Task: estimate the r²SCAN+rVV10 result for bulk bcc W (lattice relaxed to vanishing stress) (remark: not checked against measurements).
Answer: lattice constant a 3.153 Å